{"formula": "substitutional Sn on the Si site at the MoSi2(110)/Si(111) interface", "case": "1.95×10¹⁴ cm⁻²", "xc": "HSE06", "remark": "a nearly equal site gives another shift; an idealized interface; the same calculation in r2SCAN failed its lab check", "Schottky barrier height change for electrons relative to the clean interface [eV]": -0.07}
{"formula": "Cl in an interstitial site at the interface between NiSi(001) and the Si(001) substrate", "case": "1.12×10¹⁴ cm⁻²", "xc": "HSE06", "remark": "another sort of site lies lower; an idealized interface; the same calculation in r2SCAN failed its lab check", "Schottky barrier height change for electrons relative to the clean interface [eV]": -0.15}